Computed values

[r²SCAN] moly disilicide (I4/mmm), oxygen trapped by the silicon vacancy, O coordinated by 2 Si and 1 Mo, vacancy formation energy included, O referenced to O2 gas and removed Si to elemental Si (remark: not checked against measurements; vacancy energies converge slowly with the cell's size in this crystal): solution energy without ZPE correction = 1.46 eV, solution energy E_sol including zero-point energy = 1.48 eV